Computed values

When a surface W atom (bonded to H and 10 W, and to C of the adsorbate; level with the adsorbate-free surface's top heavy atom) beside intact adsorbed acetylacetone (enol) on pristine W(110) (adsorption density 0.88 nm⁻²) is calculated with PBEsol ΔSCF on r²SCAN+rVV10 geometries (remark: its lab check passed, but had no case like this), the core-level W 4f7/2 binding energy (from the Fermi level, calibrated to one measured line) is 31.30 eV and the core-level W 4f7/2 binding-energy shift (relative to the substrate's own line) is -0.10 eV.